DFT results

Calculations on PtRu$_{7}$ (Fmm2) with MACE-MPA-0 (machine-learned potential) yield a ΔE$_{f}$ of 0.0 eV per atom.
With r2SCAN+rVV10, we obtain for Ru$_{2}$MoSi (P4/mmm) (remark: doubtful: it includes the strain energy of another functional's geometry) a ΔE$_{f}$ of -0.4 eV per atom.